| crystal | case | theory | remark | result |
|---|---|---|---|---|
| amorphous Ga-Zn oxide (Ga:Zn = 5:1) | O atom (bonded to 2 Ga and 1 Zn; 2.60 Å from the defect) at interstitial H (charge +1; as a hydroxyl; nearest metals Ga at 2.4 Å, Ga at 2.5 Å, Ga at 2.9 Å, Ga at 3.1 Å and Zn at 3.3 Å) | r2SCAN meta-GGA | such values missed their lab check; a learned potential made the glass | ¹⁷O quadrupolar coupling constant C_Q 4.79 MHz; η (EFG) 0.55 |
| SiH3Cl* ⟶ SiH3* + Cl* on a 15.8 nm⁻² Si-precovered, Si-terminated PtSi(011) surface (b < a < c) | 1.58 nm² cell | RPBE//rev-vdW-DF2 | not checked against measurements; the surface itself rearranges; the layer rearranges into a lower form than its reference; the search may have missed a lower arrangement of the layer | Δ_rE for separately adsorbed species -1.20 eV |
| *HCOOH → *CHOH + *O on CO*-precovered Ru(10-15), 8.9 CO* nm⁻² | 1.35 nm² cell | optB88-vdW//rev-vdW-DF2 | not checked against measurements; the layer rearranges into a higher form than its reference, and a lower one may exist; the search may have missed a lower arrangement of the layer | Δ_rE for separately adsorbed species 0.39 eV |
| amorphous Ga-Zn oxide (Ga:Zn = 2:1) | Ga atom (bonded to 4 O; 3.98 Å from the defect) at an O vacancy (charge +2; the missing O was bonded to 2 Ga and 2 Zn; nearest metals Ga at 2.1 Å, Ga at 2.3 Å, Zn at 2.4 Å, Zn at 2.7 Å and Ga at 3.6 Å) | HSE06 on r²SCAN geometries | such values missed their lab check; a learned potential made the glass; the sign means little, as η is near 1 | ⁷¹Ga quadrupole coupling C_Q (eQV_zz/h) 18.3 MHz |
| clean Ge(001) 2×1 | reaction PH2C(CH3)3(g) → PHC(CH3)3* + H* (dissociative adsorption) at neighbouring atoms of two dimers in one row (bare Ge and bare Ge), 2.56 nm² cell | r²SCAN+rVV10 | - | P–Ge distance for the bond formed in the reaction, in the product 2.33 Å; H–Ge distance for the bond formed in the reaction, in the product 1.54 Å |
| cubic boron monoarsenide | Si–vacancy complex (Si_As–V_B), in its lowest form at each charge | HSE06 hybrid DFT | not checked against measurements | lowest principal elastic dipole moment at charge -1 and E_F = E_v (positive sign: defect expands the lattice) -10.9 eV; intermediate principal value of the elastic dipole tensor (positive = expansive) for charge state -1, Fermi level at the VBM -3.7 eV; largest principal value of the elastic dipole tensor in charge state -1 with the Fermi level at the VBM (positive for lattice expansion) 5.1 eV |
| wet-etch step in which aqueous F⁻ breaks the W-O bond of the WO3 cluster model WO2(OH)-OWO2OH | 1 further explicit water, etchant at 1 mol/L, a path on which the metal first binds the new group | PBE0-D3(BJ)/SMD//B3LYP-D4 | this method missed its lab check; rough, as its top isn't a saddle; the metal has fewer neighbors than in many solids, so may react far more easily than its film; the metal may hold too few waters; with so few waters the barrier may be far off; ωB97M-V's barriers on metals are below measured ones; forms with a further bridge, which can be much lower, were left out | ΔG‡ at 25 °C (maximum rise in G from the reactants or any prior minimum) 34.4 kJ mol⁻¹; log₁₀(k_TST/s⁻¹) per bond (25 °C, [etchant] = 1 M) 6.8 |
| Co_3 cluster on the clean distorted cubic TaN(100) surface | lowest form found, unreacted with the surface | RPBE | the same calculation in r2SCAN+rVV10 missed its lab check; the intact adatom is only metastable; a soft, vacancy-free slab, unlike the real crystal | average adatom–adatom binding energy per atom of the cluster, isolated-adatom reference (positive = attractive) 0.48 eV; E_detach (one atom to an isolated adatom) 0.79 eV |
| reaction N2H4* → NH2NH* + H* on Ir(111) precovered with 1.9 hfac per nm² | 1.61 nm² cell, hfac: hexafluoroacetylacetonate | r²SCAN+rVV10//rev-vdW-DF2 | the same calculation in rev-vdW-DF2 missed its lab check on clean surfaces' barriers; the barrier may be too high, as the path starts above the reactants' lowest state; any barrier to entering the layer is left out | E_TS − E(gas-phase reactant) -1.44 eV |
| HCl attack on a Ga(OH)F(H2O)-NHGa(OH)2(H2O) cluster representing GaN with Ga–N bond rupture in aqueous medium | 3 further explicit waters, etchant at 1 mol/L, its parts already together, a path on which the metal first binds the new group | ωB97M-V/SMD//B3LYP-D4 | this method missed its lab check; includes the metal's uptake of water; the metal may hold too few waters; forms with a further bridge, which can be much lower, were left out | Gibbs free energy of association of the separated reactants into the reactant complex at 25 °C -40.0 kJ mol⁻¹; ΔG_TS1 relative to the sum of the isolated reactants (Ga–Cl bond making, T = 25 °C) -12.1 kJ mol⁻¹; relative free energy of the pre-cleavage intermediate carrying a new non-aqua ligand on the metal (25 °C, sum of isolated reactants set to zero) -44.7 kJ mol⁻¹; free energy of the second transition state (Ga–N bond breaking) relative to the isolated reactants at 25 °C 10.6 kJ mol⁻¹; relative Gibbs energy of the post-reaction complex (25 °C, separated reactants as zero) -57.8 kJ mol⁻¹ |
| the reaction Si3H8* → SiH3SiH2* + SiH3* on Si-terminated Mo3Si(110) precovered with 14.8 F per nm² | 1.35 nm² cell | harmonic transition-state theory on rev-vdW-DF2 | this method missed its lab check on clean surfaces' barriers; the layer has a lower arrangement that the search missed; the surface itself rearranges; counts from the reactant's rearranged layer; the top may be too high, as its layer is in a higher form than the reactant's; may include a further rebuilding of the surface; the barrier may be too low, as DFT didn't follow the whole path; an earlier saddle may be higher | log10 of the probability of reaction per impinging gas molecule at 300 °C, provided the layer does not block it -29.9 |
| a-InGaO (In:Ga = 2:1) | O atom (bonded to 3 In and 1 Ga; 2.99 Å from the defect) at interstitial H (charge -1; as H on metal; nearest metals Ga at 1.6 Å, In at 2.3 Å, In at 2.9 Å, In at 3.5 Å and In at 3.6 Å) | r2SCAN meta-GGA | not checked against measurements; a learned potential made the glass; usually not the lowest form at this charge; includes a lasting rearrangement of the glass; without the cell's charged background, about 0.2 eV higher per unit of positive charge; with the core hole its sign may differ | initial-state ΔBE(O 1s) vs. the O mean in the defect-free film 0.02 eV; ΔE_B(O 1s, initial state) with respect to the same site in the defect-free cell 0.04 eV |
| shorted parallel-plate capacitor made of (0001)-oriented WZ Zn0.67Mg0.33O and (001)-oriented, iridium-terminated IrAl electrodes | 8 cation planes thick, ordered alloy with zigzag chains of the rarer cation, CsCl-type IrAl strained to fit the film, abrupt single-domain model | r²SCAN+rVV10 | not checked against measurements; the electrode is strained by up to 6.2%; a band edge is near the Fermi level in r2SCAN+rVV10, so carriers may spill into the film | out-of-plane electric field E_film (negative if opposed to the polarization P) 4.1 MV/cm |
| aminated monoclinic-phase HfO2(001) surface with 3.8 nm⁻² bridging NH2 plus 3.8 nm⁻² bridging OH | loss peak (mostly the antisymmetric N-H stretch of NH2 bonded to two Hf) in the infrared difference spectrum (after less before, reacting groups only, field normal to the surface, 20 cm-1 line width) of the step N-H* + MoO2Cl2 → N-MoO2Cl* + HCl, 1.1 nm² cell | r²SCAN+rVV10 | such values missed their lab check in r2SCAN+rVV10; the product may have lower forms | vibrational frequency in the harmonic approximation 3556 cm^-1 |
| ZnSnO3 in the amorphous state | reaction Zn-O + H2O → Zn-OH + H-O of one molecule with one Zn-O bond, at one 2.06 Å bond picked as typical, with the attacked Zn bonded to 5 O, and the leaving O to 2 Sn and 2 Zn at angles of 104°, 109° and 110° to the bond | transition-state theory on r²SCAN+rVV10 | not checked against measurements; a learned potential made the glass; other bonds change too; the highest of 2 saddles; the H passes by way of another atom; a higher saddle may lie on the way; no tunnelling or back reaction | log10 of the pre-exponential factor in s⁻¹ at 25 °C, including the zero-point contribution 12.8; log10 of the pre-exponential factor in s⁻¹ at 400 °C, including the zero-point contribution 13.2; log10 of the pre-exponential factor in s⁻¹ at 900 °C, including the zero-point contribution 13.3 |
| substitutional yttrium on an nickel site in a-Ni50Ta50 | mean over sites | r2SCAN meta-GGA | a learned potential made the glass | Bader charge on the Y atom 1.25 e; Y Bader volume 13.4 Å^3; atomic magnetic moment of Y 0 μ_B; nearest-neighbor distance of Y 2.50 Å |